Q: What does SevenNet-0 (machine-learned potential) give for neutral antisite Pt on the Ru sublattice in Pt4 Ru1 (I4/mmm) (supercell of 25 atoms, under platinum-rich conditions)?
A: The formation energy is 0.2 eV.

Q: What does PBE give for a neutral S vacancy (site 1 of 3) in a sheet of Sn2PtS3Se3 (27-atom cell, from the pure elements)?
A: The formation energy is 1.6 eV.